First-principles data

BLYP run on Cu4KS3 [P4/mmm], point defect Ba_{K}, 1 in every 4 substituted finished: density of states within about 0.4 eV of the Fermi level = 0.427 states/eV per atom
BEEF-vdW run on Zn4SrSi3 [P4/mmm], neutral point defect Zn_{i}, supercell of 32 atoms finished: density of states within about 0.4 eV of the Fermi level = 0.217 states/eV per atom
r2SCAN+rVV10 run on Ni6Ti5Mg [C2/m] finished: density of states within about 0.4 eV of the Fermi level = 0.930 states/eV per atom
r2SCAN+D3(BJ) run on Zn3Sr3Si2Ge [R32] finished: density of states within about 0.4 eV of the Fermi level = 0.304 states/eV per atom
HSE06 run on Zr4Ni4LiAg [P4/m] finished: density of states within about 0.4 eV of the Fermi level = 0.485 states/eV per atom
r²SCAN run on Al2Pt4LaMg [R-3m] finished: density of states within about 0.4 eV of the Fermi level = 0.344 states/eV per atom
BEEF-vdW run on WNbTa2S8 [P3m1], neutral point defect v_{S} (site 8 of 8), supercell of 48 atoms (remark: doubtful: the cells may differ in a second way, such as a distortion that only some of them made, so their differences needn't come from the stated change) finished: density of states within about 0.4 eV of the Fermi level = 0.531 states/eV per atom
GGA-PBEsol run on PtPd3Bi8 [R-3], Ag substituting for Bi (next to 1 Bi and 3 Pd), 1 in 16 finished: density of states within about 0.4 eV of the Fermi level = 0.467 states/eV per atom
r²SCAN run on GaPdCoTi [F-43m] finished: density of states within about 0.4 eV of the Fermi level = 0.359 states/eV per atom, spin polarisation near the Fermi level = 30.81 %, largest spin moment on one atom = 1.591 μB
GGA-PBEsol run on Nb2F5 [Im-3m], neutral F vacancy (site 1 of 2), 42-atom cell (remark: doubtful: the average over energy may be far from the value at the Fermi level itself, and can even change the other way) finished: density of states within about 0.4 eV of the Fermi level = 0.133 states/eV per atom
HSE12s run on In8P7As [Pmmm], neutral point defect P_{i}, supercell of 32 atoms finished: density of states within about 0.4 eV of the Fermi level = 0.211 states/eV per atom
GGA-PBEsol run on Zn4CuMg5 [P4/mmm], neutral point defect O_{i}, supercell of 40 atoms finished: density of states within about 0.4 eV of the Fermi level = 0.298 states/eV per atom